DFT results

Calculations on interstitial H in non-crystalline In-Si oxide of metal ratio In:Si = 5:1 (averaged across samples) with HSE06 (relaxed in HSE06) + transition-state theory with r2SCAN prefactors (remark: a learned potential made the glass; the activation energy is too high, to judge by measurements on In-Ga-Zn oxides) yield an activation energy of diffusion for the defect in the +1 charge state, 100–400 °C of 1.33 eV. Calculations on interstitial H in non-crystalline Sn-Zn oxide of metal ratio Sn:Zn = 1:1 (155-atom cell, configuration 3) with HISS + transition-state theory with r2SCAN prefactors (remark: a learned potential made the glass; the activation energy is too high, to judge by measurements on In-Ga-Zn oxides) yield an activation energy of diffusion for the defect in the +1 charge state, 100–400 °C of 1.14 eV and an Arrhenius pre-exponential of the diffusivity as log10(D0 in cm²/s), q = +1, T = 100–400 °C of -1.6. With HISS + transition-state theory with r2SCAN prefactors, we obtain for interstitial H in amorphous In-Ti oxide (In:Ti = 5:1) (mean over samples) (remark: a learned potential made the glass; the activation energy is too high, to judge by measurements on In-Ga-Zn oxides) an activation energy of diffusion for the defect in the +1 charge state, 100–400 °C of 1.39 eV. Calculations on H interstitial in amorphous SnO2 (156-atom cell, configuration 1) with HSE06 + transition-state theory with r2SCAN prefactors (remark: a learned potential made the glass; the activation energy is too high, to judge by measurements on In-Ga-Zn oxides) yield an activation energy of diffusion for the defect in the +1 charge state, 100–400 °C of 1.23 eV and an Arrhenius pre-exponential of the diffusivity as log10(D0 in cm²/s), q = +1, T = 100–400 °C of -1.6. Calculations on O-site vacancy in 1:2 In:Zn amorphous oxide (cation atomic ratio) (156-atom cell, configuration 5) with HISS + transition-state theory with r2SCAN prefactors (remark: a learned potential made the glass; not checked against measurements; corrected for the glass's own relaxation) yield an activation energy of diffusion for the defect in the +2 charge state, 100–400 °C of 1.79 eV and an Arrhenius pre-exponential of the diffusivity as log10(D0 in cm²/s), q = +2, T = 100–400 °C of 0.6. Calculations on interstitial H in amorphous In-W oxide (In:W = 5:1) (165-atom sample no. 4) with r2SCAN + transition-state theory (remark: a learned potential made the glass; the activation energy is too high, to judge by measurements on In-Ga-Zn oxides) yield an activation energy of diffusion for the defect in the +1 charge state, 100–400 °C of 1.20 eV and an Arrhenius pre-exponential of the diffusivity as log10(D0 in cm²/s), q = +1, T = 100–400 °C of -2.0.